According to r2SCAN meta-GGA, Ba₅Mg (P4/mmm) has a field gradient Vzz (Mg) of 0.32 ×10²¹ V/m², a field gradient's asymmetry (Mg) of 0.00, a quadrupole coupling size (Mg) of 1.53 MHz and a highest NQR line (Mg) of 0.460 MHz.
According to r2SCAN meta-GGA, LaYPdGa (Amm2) has a field gradient Vzz (Pd) of 14.8 ×10²¹ V/m², a field gradient's asymmetry (Pd) of 0.91, a quadrupole coupling size (Pd) of 236 MHz, a highest NQR line (Pd) of 63.3 MHz, a field gradient Vzz (Ga) of -1.38 ×10²¹ V/m² and a field gradient's asymmetry (Ga) of 0.74.
According to r²SCAN+rVV10, RbAgTiTe₃ (P2₁/m) has a field gradient Vzz (Ti) of -2.63 ×10²¹ V/m², a field gradient's asymmetry (Ti) of 0.04, a quadrupole coupling size (Ti) of 15.7 MHz and a highest NQR line (Ti) of 3.37 MHz.
According to r2SCAN meta-GGA, Ba₂Pd₆SnGe (C2/m) has a field gradient Vzz (Ba) of 3.85 ×10²¹ V/m², a field gradient's asymmetry (Ba) of 0.42, a quadrupole coupling size (Ba) of 22.0 MHz, a highest NQR line (Ba) of 11.3 MHz, a field gradient Vzz (Sn) of -18.2 ×10²¹ V/m² and a field gradient's asymmetry (Sn) of 0.08.
At the r2SCAN meta-GGA level, Sr₃Zn₃Ge₂ (Cmcm) shows a field gradient Vzz (Ge) of 6.10 ×10²¹ V/m², a field gradient's asymmetry (Ge) of 0.09, a quadrupole coupling size (Ge) of 28.9 MHz and a highest NQR line (Ge) of 4.81 MHz.
According to r²SCAN+rVV10, GdPoCl (P4/nmm) has a field gradient Vzz (Cl) of 4.57 ×10²¹ V/m², a field gradient's asymmetry (Cl) of 0.00, a quadrupole coupling size (Cl) of 9.02 MHz and a highest NQR line (Cl) of 4.51 MHz.
According to r²SCAN+rVV10, SrRhBi (P2₁/m) has a field gradient Vzz (Sr) of -6.63 ×10²¹ V/m², a field gradient's asymmetry (Sr) of 0.31, a quadrupole coupling size (Sr) of 48.9 MHz, a highest NQR line (Sr) of 8.09 MHz, a field gradient Vzz (Rh) of 3.45 ×10²¹ V/m² and a field gradient's asymmetry (Rh) of 0.85.
According to r2SCAN meta-GGA, V₂MnCoIr₂Ga₂ (P4̄m2) has a field gradient Vzz (V) of -0.91 ×10²¹ V/m², a field gradient's asymmetry (V) of 0.51, a quadrupole coupling size (V) of 1.15 MHz, a highest NQR line (V) of 0.239 MHz, a field gradient Vzz (Mn) of -0.38 ×10²¹ V/m² and a field gradient's asymmetry (Mn) of 0.00.